Calculated properties

Calculations on Cu3AgO4 (Pmmm, no. 47) with MACE-MPA-0 (machine-learned potential) yield an arithmetic mean of the Voigt and Reuss shear moduli of 21.66 GPa, a Hill Young's modulus EH of 61.25 GPa, a frequency of the highest optical mode at Γ in the computed cell of 494.5 cm-1, an energy relative to the Fmmm ordering of 17.54 meV atom⁻¹, a Poisson's ratio (Voigt–Reuss–Hill average) of 0.414 and a longitudinal wave velocity of the polycrystalline aggregate of 4.853 km s⁻¹. With PET-OMat-S (machine-learned potential), we obtain for Mn3Pd4In (I4/mmm, no. 139) (remark: not the ground state) an arithmetic mean of the Voigt and Reuss shear moduli of 37.54 GPa, a Hill Young's modulus EH of 102.2 GPa, an elastic stiffness constant C11 of 174.3 GPa, an elastic stiffness constant C12 of 70.25 GPa, an elastic stiffness constant C13 of 120.5 GPa and an elastic stiffness constant C33 of 147.9 GPa. With PET-MAD-S 1.6 (machine-learned potential), we obtain for Cs2CdZnF6 (Fm-3m) an arithmetic mean of the Voigt and Reuss shear moduli of 30.74 GPa, a Hill Young's modulus EH of 80.30 GPa, an elastic stiffness constant C11 of 105.9 GPa, an elastic stiffness constant C12 of 50.55 GPa, an elastic stiffness constant C44 of 32.99 GPa and a Poisson's ratio (Voigt–Reuss–Hill average) of 0.306. Calculations on HfSeCl2 (R3m, no. 160) with DFT (PBEsol) (remark: doubtful: the cell is unstable against strain in DFT) yield an arithmetic mean of the Voigt and Reuss shear moduli of 25.90 GPa, a Hill Young's modulus EH of 70.20 GPa, an elastic stiffness constant C11 of 135.7 GPa, an elastic stiffness constant C12 of 108.1 GPa, an elastic stiffness constant C13 of 34.10 GPa and an elastic stiffness constant C33 of 123.5 GPa. With PET-OMat-S (machine-learned potential), we obtain for Re3Pt12Ni (P4/mmm) an arithmetic mean of the Voigt and Reuss shear moduli of 84.31 GPa, a Hill Young's modulus EH of 227.2 GPa, an elastic stiffness constant C11 of 327.6 GPa, an elastic stiffness constant C12 of 203.6 GPa, an elastic stiffness constant C13 of 208.0 GPa and an elastic stiffness constant C33 of 335.6 GPa. Calculations on GaAl4P2As3 (R3m, no. 160) with SevenNet-l3i5 (machine-learned potential) yield an arithmetic mean of the Voigt and Reuss shear moduli of 34.57 GPa, a Hill Young's modulus EH of 89.28 GPa, an elastic stiffness constant C11 of 124.6 GPa, an elastic stiffness constant C12 of 49.35 GPa, an elastic stiffness constant C13 of 39.30 GPa and an elastic stiffness constant C33 of 137.1 GPa. Calculations on ordered InP0.25Sb0.75 (R3m, no. 160) with PET-OMat-S (machine-learned potential) yield an arithmetic mean of the Voigt and Reuss shear moduli of 19.09 GPa, a Hill Young's modulus EH of 49.41 GPa, an elastic stiffness constant C11 of 69.99 GPa, an elastic stiffness constant C12 of 28.85 GPa, an elastic stiffness constant C13 of 20.11 GPa and an elastic stiffness constant C33 of 81.68 GPa. With PET-OMat-S (machine-learned potential), we obtain for Ni2In (Cmcm, no. 63) an arithmetic mean of the Voigt and Reuss shear moduli of 41.12 GPa, a Hill Young's modulus EH of 112.1 GPa, an E − E(P63/mmc) of -18.83 meV atom⁻¹, a Poisson's ratio (Voigt–Reuss–Hill average) of 0.363, a longitudinal wave velocity of the polycrystalline aggregate of 4.547 km s⁻¹ and a S-wave velocity of the polycrystalline material of 2.109 km s⁻¹. With MACE-MPA-0 (machine-learned potential), we obtain for NbIr2 (P6/mmm, no. 191) an arithmetic mean of the Voigt and Reuss shear moduli of 57.85 GPa, a Hill Young's modulus EH of 162.4 GPa, an elastic stiffness constant C11 of 450.4 GPa, an elastic stiffness constant C12 of 321.1 GPa, an elastic stiffness constant C13 of 161.5 GPa and an elastic stiffness constant C33 of 394.8 GPa. Calculations on MgGd3O (R-3m, no. 166) with SevenNet-0 (machine-learned potential) yield an arithmetic mean of the Voigt and Reuss shear moduli of 28.05 GPa, a Hill Young's modulus EH of 72.35 GPa, an elastic stiffness constant C11 of 93.60 GPa, an elastic stiffness constant C12 of 37.92 GPa, an elastic stiffness constant C13 of 40.60 GPa and an elastic stiffness constant C33 of 90.71 GPa. Calculations on Pt8Al (I4/mmm) with GFN1-xTB (tight binding) yield an arithmetic mean of the Voigt and Reuss shear moduli of 30.95 GPa, a Hill Young's modulus EH of 87.86 GPa, an elastic stiffness constant C11 of 236.3 GPa, an elastic stiffness constant C12 of 153.1 GPa, an elastic stiffness constant C13 of 159.2 GPa and an elastic stiffness constant C33 of 216.8 GPa. Calculations on KCaClBr2 (Cmcm, no. 63) with PET-MAD-S 1.6 (machine-learned potential) yield an arithmetic mean of the Voigt and Reuss shear moduli of 12.77 GPa, a Hill Young's modulus EH of 32.09 GPa, a Poisson's ratio (Voigt–Reuss–Hill average) of 0.256, a longitudinal wave velocity of the polycrystalline aggregate of 3.628 km s⁻¹, a S-wave velocity of the polycrystalline material of 2.077 km s⁻¹ and a Debye temperature from elastic wave velocities of 219.2 K.